Simulation summary

Crystal	Symmetry	Case	Theory	Remark	Result	experiment
Al2GaP3	I-4m2	-	DFT (LDA)	doubtful	electron effective mass m* 0.33 m_0	-
zinc-blende GaAs	F-43m	-	PBE+D4	-	calculated minimum direct band gap 0.472 eV	band gap 1.42 eV (cubic, direct)
aluminium phosphate (AlPO4)	I-4	at 8 GPa	GW (G0W0@PBEsol)	-	calculated electronic band gap 9.36 eV	AlPO4 (phase not stated) at ambient pressure: optical gap 8.1 eV
Al4CuPt	I422	-	rSCAN	-	calculated electronic band gap 0.00 eV	-